Calculated properties

sapphire (aluminum oxide), N_O–C_O center, Q = +1, S = 1, ~C1; PBEsol on HSE06 geometries (remark: the ground state is unsure); total spin population on the Al atoms: 0.33 electrons; total spin population on the C atoms: 0.97 electrons; total spin population on the N atoms: 0.37 electrons; total spin population on the O atoms: 0.33 electrons